compound	symmetry	system	method	remark	ZFS parameter D (spin-spin only) [MHz]	magnitude of the spin-spin contribution to the fine-structure parameter E [MHz]
4H-SiC	P6₃mc	complex of a Ti dopant on a Si site and the Si vacancy (Ti_Si–V_Si), 4H host, -2 charge state, spin-1 center at hexagonal and quasi-cubic Si sites, symmetry close to Cs	PBEsol on HSE06 geometries	such values missed their lab check; not corrected for spin contamination; values under 150 MHz may be the supercell's	1770	32
diamond cubic Si	Fd-3m	B on Si's site next to a vacancy of Si, charge -1, spin 1, about C3v symmetry	PBEsol on HSE06 geometries	such values missed their lab check; not corrected for spin contamination	642	0.00
low quartz (SiO₂)	-	complex of a C dopant on an O site and a P dopant on a Si site (C_O–P_Si), q = +1, S = 1, approximate C1 symmetry	DFT-HSE06	such values missed their lab check; not corrected for spin contamination	24095	264
InGaZnO₄	P2/m	N interstitial (Nᵢ), row-ordered Ga/Zn, charge state +1, S = 1, approximately Cs symmetry	DD-PBE0 on HSE06 geometries	such values missed their lab check; this charge is never the stable one; not corrected for spin contamination; values under 150 MHz may be the supercell's	33730	83